Cd2ZnC10N4O8H14Cl4 [P-1]; DFT-r2SCAN (remark: doubtful); reciprocal of the direction-averaged inverse hole effective mass 3.080 m₀